Computed values

## Si(111), with one H on each top Si atom, etch step (*Si)GeBr3 + HF(g) + H2O(g) → *SiH + GeBr3F(g) + H2O(g) (HF breaking the last Ge-Si back bond, with H2O as the proton's relay), 1.15 nm² cell
HSE06-D3(BJ)//r²SCAN+rVV10 results
remark: its k-points omit Γ, so the gap may be too wide
E_LUMO − E_vac of the slab (after the step, any gaseous product desorbed): -3.42 eV

## H-terminated Ge(110) (one H per surface Ge atom), etch step (*Ge)(*GeH)2GeH + H2O(g) + H2O(g) → (*Ge)(*GeH)GeH(OH) + *GeH2 + H2O(g) (H2O breaking the Ge-Ge chain bond, with a second H2O as the proton's relay), periodic slab with a lateral area of 1.36 nm²
r²SCAN+rVV10 results
remark: its k-points omit Γ, so the gap may be too wide
E_LUMO − E_vac of the slab (after the step, any gaseous product desorbed): -3.07 eV

## α-cristobalite SiO2(101) surface with 4.9 NH2/nm², reaction N-H* + SiH3(NiPr2) → N-SiH3* + HNiPr2 (first ligand exchange), periodic cell with a 1.63 nm² cross section
HSE06-D3(BJ)//r²SCAN+rVV10 results
remark: the surface is metastable, as it has a lower form
vacuum-referenced LUMO level of the slab after the step and desorption of any gaseous product: -0.81 eV